First-principles data

CdP2 [I4122] was studied in r2SCAN+rVV10, where its conduction-band density of states effective mass equals 0.50 mₑ, its smallest principal value of the conduction-band effective mass tensor equals 0.13 mₑ, its largest principal value of the conduction-band effective mass tensor equals 0.97 mₑ, its energy separation to the next conduction band at the CBM equals 1.86 eV, its hole density-of-states effective mass equals 0.97 mₑ and its hole effective mass in the lightest direction equals 0.38 mₑ.